## amorphous oxide with a metal composition of In:Ga:Zn = 2:1:1, O atom (bonded to 3 In and 1 Ga; 2.52 Å from the defect) at an O vacancy (charge +2; the missing O was bonded to 3 In and 1 Zn; nearest metals In at 2.2 Å, In at 2.2 Å, In at 2.4 Å, Zn at 2.9 Å and In at 3.6 Å)
HSE06 on r2SCAN geometries results
remark: such values missed their lab check; a learned potential made the glass; includes a lasting rearrangement of the glass
C_Q (e²qQ/h) of ¹⁷O: -2.61 MHz

## a-InGaZnO<sub>4</sub> obtained at a quenching rate of 3 K ps⁻¹, O atom (bonded to 2 In and 1 Zn; 3.84 Å from the defect) at an O vacancy (charge +2; the missing O was bonded to 2 In and 1 Zn; nearest metals In at 2.2 Å, Zn at 2.5 Å, Ga at 2.9 Å, In at 3.4 Å and Zn at 3.5 Å)
HSE06 on r2SCAN geometries results
remark: such values missed their lab check; a learned potential made the glass
C_Q (e²qQ/h) of ¹⁷O: 5.78 MHz

## amorphous oxide with a metal composition of In:Ga:Zn = 3:1:2, O atom (bonded to 2 In and 2 Zn at 1.96 to 2.13 Å), defect-free, melt-quenched sample 4
r2SCAN with semicore states results
remark: such values missed their lab check; a learned potential made the glass
C_Q (e²qQ/h) of ¹⁷O: 0.90 MHz

## amorphous oxide with a metal composition of In:Ga:Zn = 1:3:6, O atom (bonded to 2 Ga and 1 Zn; 2.73 Å from the defect) at an O vacancy (charge 0; the missing O was bonded to 2 Ga and 1 Zn; nearest metals Ga at 1.3 Å, Ga at 1.3 Å, Zn at 3.0 Å, Zn at 3.0 Å and Zn at 3.5 Å)
DFT-r2SCAN results
remark: such values missed their lab check; a learned potential made the glass; includes a lasting rearrangement of the glass
C_Q (e²qQ/h) of ¹⁷O: 5.61 MHz
electric-field-gradient (EFG) asymmetry η: 0.42

## amorphous oxide with a metal composition of In:Ga:Zn = 4:1:1, O atom (bonded to 4 In at 2.13 to 2.47 Å), defect-free, melt-quenched sample 4
LAK on r2SCAN geometries results
remark: such values missed their lab check; a learned potential made the glass
C_Q (e²qQ/h) of ¹⁷O: 1.69 MHz

## amorphous In-Ga oxide (In:Ga = 1:1), O atom (bonded to 3 In and 1 Ga; to 2 In and 1 Ga without the defect; 3.84 Å from the defect) at an O vacancy (charge 0; the missing O was bonded to 1 In and 2 Ga; nearest metals Ga at 1.7 Å, Ga at 1.7 Å, In at 2.5 Å, In at 2.9 Å and Ga at 3.2 Å)
HSE06 on r2SCAN geometries results
remark: such values missed their lab check; a learned potential made the glass
C_Q (e²qQ/h) of ¹⁷O: -2.22 MHz

## amorphous oxide with a metal composition of In:Ga:Zn = 3:1:1, O atom (bonded to 1 In, 1 Ga and 1 Zn at 1.84 to 2.21 Å), defect-free, melt-quenched sample 3
DFT-r2SCAN results
remark: such values missed their lab check; a learned potential made the glass
C_Q (e²qQ/h) of ¹⁷O: 4.42 MHz
electric-field-gradient (EFG) asymmetry η: 0.81

## amorphous Ga2O3, O atom (bonded to 4 Ga at 1.93 to 2.10 Å), defect-free, quenched sample 3
LAK on r2SCAN geometries results
remark: such values missed their lab check; a learned potential made the glass
C_Q (e²qQ/h) of ¹⁷O: 3.16 MHz

## amorphous oxide with a metal composition of In:Ga:Zn = 2:1:3, O atom (bonded to 2 In, 1 Ga and 1 Zn; 3.63 Å from the defect) at an O vacancy holding one H (charge -1; as H on metal; the missing O was bonded to 2 In and 2 Zn; nearest metals Zn at 1.9 Å, In at 1.9 Å, Zn at 2.3 Å, In at 2.6 Å and Zn at 3.7 Å)
DFT-r2SCAN results
remark: such values missed their lab check; a learned potential made the glass; it may ionize in a larger cell; metals trap two of the electrons, and in HSE06 such forms are almost never as stable as charge +1; the sign means little, as η is near 1
C_Q (e²qQ/h) of ¹⁷O: -1.88 MHz
electric-field-gradient (EFG) asymmetry η: 1

## amorphous In-Ga-Zn oxide (In:Ga:Zn = 2:1:2), O atom (neighbours Zn at 1.98 Å (which has 4 O), Zn at 2.07 Å (4 O), In at 2.16 Å (6 O), In at 2.18 Å (6 O); 2.74 Å from the defect) at an O vacancy holding one H (charge +1; as H on metal; the missing O was bonded to 2 Ga and 1 Zn; nearest metals Ga at 1.8 Å, Zn at 2.1 Å, Ga at 2.3 Å, Zn at 2.9 Å and In at 3.2 Å)
HSE06 on r2SCAN geometries results
remark: such values missed their lab check; a learned potential made the glass
C_Q (e²qQ/h) of ¹⁷O: 2.94 MHz
electric-field-gradient (EFG) asymmetry η: 0.45

## amorphous oxide with a metal composition of In:Ga:Zn = 4:2:3, O atom (bonded to 2 In and 2 Zn at 1.96 to 2.21 Å), defect-free, melt-quenched sample 4
LAK on r2SCAN geometries results
remark: such values missed their lab check; a learned potential made the glass
C_Q (e²qQ/h) of ¹⁷O: 2.50 MHz

## amorphous In-Zn oxide (In:Zn = 5:1), O atom (bonded to 3 In at 2.07 to 2.15 Å), defect-free, quenched sample 2
DFT-r2SCAN results
remark: such values missed their lab check; a learned potential made the glass
C_Q (e²qQ/h) of ¹⁷O: 1.97 MHz
electric-field-gradient (EFG) asymmetry η: 0.52

## amorphous In-Ga-Zn oxide (In:Ga:Zn = 5:1:6), O atom (bonded to 1 In and 3 Zn; 2.63 Å from the defect) at an O vacancy (charge +2; the missing O was bonded to 1 In and 3 Zn; nearest metals Zn at 2.0 Å, In at 2.3 Å, Zn at 2.4 Å, Zn at 2.5 Å and In at 3.6 Å)
DFT-r2SCAN results
remark: such values missed their lab check; a learned potential made the glass
C_Q (e²qQ/h) of ¹⁷O: -3.38 MHz
electric-field-gradient (EFG) asymmetry η: 0.44

## amorphous oxide with a metal composition of In:Ga:Zn = 2:2:1, O atom (bonded to 2 Ga and 1 Zn; 3.68 Å from the defect) at interstitial H (charge -1; as H on metal; nearest metals Ga at 1.6 Å, In at 2.5 Å, Zn at 3.3 Å, Zn at 3.3 Å and In at 3.3 Å)
LAK on r2SCAN geometries results
remark: such values missed their lab check; a learned potential made the glass; usually not the lowest form at this charge
C_Q (e²qQ/h) of ¹⁷O: 4.79 MHz

## amorphous GaZnO_x (Ga/Zn = 2/1), O atom (bonded to 1 Ga and 2 Zn at 1.87 to 1.93 Å), defect-free, melt-quenched sample 2
r2SCAN with semicore states results
remark: such values missed their lab check; a learned potential made the glass
C_Q (e²qQ/h) of ¹⁷O: 4.72 MHz

## amorphous In-Ga-Zn oxide (In:Ga:Zn = 2:3:1), O atom (bonded to 1 In, 1 Ga and 1 Zn at 1.82 to 2.10 Å), defect-free, quenched sample 1
HSE06 on r2SCAN geometries results
remark: such values missed their lab check; a learned potential made the glass
C_Q (e²qQ/h) of ¹⁷O: 3.98 MHz